Simulation summary

Q: What does MS2 give for an isolated sheet of BiSbS3 (remark: doubtful: it includes the strain energy of another functional's geometry)?
A: The heat of formation is -0.26 eV per atom.

Task: estimate the GGA-PBE result for orthorhombic Ni5Au7AgSn3 (space group Amm2) (remark: doubtful: it includes the strain energy of another functional's geometry).
Answer: heat of formation 0.10 eV per atom

Task: estimate the GGA-PBE result for tetragonal ordered Hf0.25Zr0.75Se2 (space group P-42m).
Answer: heat of formation -1.08 eV per atom

Task: estimate the GGA-PBEsol result for tetragonal LaAlPb (space group I4_1md).
Answer: heat of formation -0.40 eV per atom

Task: estimate the GGA-PBE result for HfZrGe2O8 (space group C222).
Answer: heat of formation -2.47 eV per atom

Q: What does PET-OMat-S (machine-learned potential) give for rhombohedral AgGaSeTe (space group R3m) (remark: doubtful: it includes the strain energy of another functional's geometry)?
A: The heat of formation is -0.04 eV per atom.

Task: estimate the PET-OMat-S (machine-learned potential) result for orthorhombic NaSbSTe (space group Pmm2) (remark: doubtful: it includes the strain energy of another functional's geometry).
Answer: heat of formation -0.43 eV per atom

Q: What does PW91 give for HfTaNbC3 (space group P-3m1) (P-3m1 order with 0% unlike pairs) (remark: doubtful: it includes the strain energy of another functional's geometry)?
A: The heat of formation is -0.82 eV per atom.

Q: What does GGA-PBEsol give for orthorhombic Hg3Ag3P2 (space group Pmmm)?
A: The heat of formation is 0.37 eV per atom.

Q: What does r²SCAN give for cubic perovskite lead hafnate (remark: doubtful)?
A: The heat of formation is -2.72 eV per atom.

Q: What does PBE+U give for monoclinic Na2Cr2Al2O7 (space group Cc)?
A: The heat of formation is -2.45 eV per atom.

Q: What does LDA give for Pt4Ge3Si3 (space group P-6m2) (remark: doubtful: it includes the strain energy of another functional's geometry)?
A: The heat of formation is -0.44 eV per atom.

Task: estimate the LDA result for NiGe2 (space group Cmce) (remark: doubtful: it includes the strain energy of another functional's geometry).
Answer: heat of formation -0.24 eV per atom

Q: What does MACE-MPA-0 (machine-learned potential) give for trigonal Cd2AsBr (space group P3m1)?
A: The heat of formation is -0.38 eV per atom.

Task: estimate the r²SCAN result for monoclinic Ge2InSbTe5 (space group Cm).
Answer: heat of formation -0.12 eV per atom

As measured, Ni3Sn (LT, P63/mmc) has a formation enthalpy of -93.8 kJ/mol (298 K).
Task: estimate the PET-OMat-S (machine-learned potential) result for rhombohedral Ni3Sn (space group R-3m).
Answer: heat of formation 0.33 eV per atom

Q: What does r²SCAN give for cubic HfNiSi (space group F-43m)?
A: The heat of formation is -0.86 eV per atom.

Q: What does rev-vdW-DF2 give for monoclinic ZnC2S4 (space group P2_1/c)?
A: The heat of formation is 0.00 eV per atom.

Q: What does GGA-PBE give for rhombohedral Mn2Fe4CdSn (space group R-3m)?
A: The heat of formation is 0.29 eV per atom.

Task: estimate the GGA-PBE result for Ruddlesden–Popper Ba3Zr2O7.
Answer: heat of formation -3.18 eV per atom

Q: What does r²SCAN give for monoclinic NaScBi2Sb2 (space group Pm)?
A: The heat of formation is -0.36 eV per atom.

Q: What does r²SCAN give for monoclinic RuPdNi2Si2Ge2 (space group Pm)?
A: The heat of formation is -0.40 eV per atom.

Task: estimate the GGA-PBE result for AlVO4 (space group P63mc).
Answer: heat of formation -2.65 eV per atom

Task: estimate the PBE+U result for monoclinic Ag2SnV3O8 (space group Cc).
Answer: heat of formation -1.85 eV per atom

Q: What does PBE+D3 give for Al2AsPO8 (space group P222) (remark: doubtful: it includes the strain energy of another functional's geometry)?
A: The heat of formation is -1.93 eV per atom.

Q: What does LDA give for trigonal ordered Mg0.25Cd0.25Zn0.5S (space group P3m1)?
A: The heat of formation is -0.98 eV per atom.

In experiments on RbF (rock-salt, Fm-3m), the formation enthalpy is -549.1 kJ/mol (298 K).
Q: What does SevenNet-0 (machine-learned potential) give for cubic rubidium fluoride (space group F-43m)?
A: The heat of formation is -2.56 eV per atom.

Q: What does GGA-PBE give for Tm6Mn6As17 (space group I-43m)?
A: The heat of formation is -0.38 eV per atom.

Q: What does LDA give for cubic perovskite BaCrO3 (remark: not the ground state; doubtful: it includes the strain energy of another functional's geometry)?
A: The heat of formation is -2.67 eV per atom.

Q: What does rev-vdW-DF2 give for trigonal PtMoTe4 (space group P-3m1)?
A: The heat of formation is -0.14 eV per atom.

Task: estimate the r²SCAN result for Ti2RuFe (space group P4/mmm) (remark: doubtful: it includes the strain energy of another functional's geometry).
Answer: heat of formation -0.52 eV per atom

Q: What does PET-MAD-S 1.6 (machine-learned potential) give for monoclinic Ag5CuSn2 (space group Pm)?
A: The heat of formation is 0.06 eV per atom.